DFT results

Calculations on monoclinic Mo1 O6 Sr3 (#14) (temperature: 300) with r2SCAN yield a highest principal lattice thermal conductivity (LTC) at 300 K from an r2SCAN phonon BTE calculation of 1.43 W/(m K), an average LTC at 300 K excluding isotope scattering, from r2SCAN Boltzmann transport calculations of 1.33 W/(m K), a four-phonon (4ph) share of scattering among the phonons responsible for heat transport at 300 K from the Peierls–Boltzmann equation in r2SCAN of 7.7 %, a r2SCAN BTE mean free path Λ50 at 50% thermal conductivity accumulation at 300 K of 16.4 nm, a κ_lat along the a axis at 300 K from the phonon Boltzmann equation in r2SCAN of 1.22 W/(m K) and a κL along b at 300 K (r2SCAN, phonon BTE) of 1.38 W/(m K).

Calculations on tetragonal Ag2 Al1 In1 Te4 (#82) with r2SCAN+rVV10 yield a highest principal lattice thermal conductivity (LTC) at 300 K from an r2SCAN phonon BTE calculation of 1.48 W/(m K).